Computed values

When HfSiC2 (P3m1) is calculated with PBE, the calculated minimum direct band gap is 1.357 eV.
Experiment gives unstrained ZnO (P63mc) a band gap of 3.2 eV (300 K). When B4 zinc(II) oxide (+3.6% biaxial strain in the (0001) plane, other dimensions held) is calculated with r2SCAN, the calculated band gap E_g is 1.15 eV.